DFT results

BeHgS2 (#160) by DFT-PBEsol -> mean atomic volume 19.2 Å³ per atom
CsCl-type HfOs by AM05 (remark: doubtful) -> average band velocity magnitude at EF 7.035 10⁵ m/s